Co4N (Pm-3m) was studied in r2SCAN+rVV10, where its volume equals 10 Å3/atom.